We ran DD-PBE0 on r2SCAN geometries on an extra Li atom in amorphous SiBCN with 8% H (charge +1, Fermi level at mid-gap, mean over cells' lowest sites) (remark: not checked against measurements; the glass is a bond-switching model; the guest binds to a flaw of the glass in some cells; the glass settled further in some cells) and found that its insertion energy relative to an isolated Li atom is -3.19 eV.

When a ruthenium atom occupying a boron lattice site (Ru_B) in HfB2 (hafnium diboride) (space group P6/mmm) is calculated with r²SCAN (remark: not checked against measurements; may not be converged with the cell's size), the dissolution energy of Ru with elemental bulk Ru and B as reference states is 6.09 eV.

We ran rev-vdW-DF2 on r2SCAN+rVV10 geometries on one NH3 molecule in compacted amorphous SiO2 (lowest-energy site in one cell, centered 2.12 Å from the nearest atom of the pristine glass, shortest contact N–Si 1.92 Å) (remark: not checked against measurements; the glass is a bond-switching model) and found that its E(host + dissolved gas) − E(host) − E(free gas) is -0.46 eV.

When one CO2 molecule in organosilicate glass (SiCOH) with CH2 as a quarter of its bridges (modelled as Si32C16O48H32) (at one cell's lowest site, centred 2.76 Å from the nearest atom of the undisturbed glass, closest contact O to H 2.62 Å) is calculated with r2SCAN on r2SCAN+rVV10 geometries (remark: not checked against measurements; the glass is a bond-switching model), the E(host + dissolved gas) − E(host) − E(free gas) is -0.17 eV.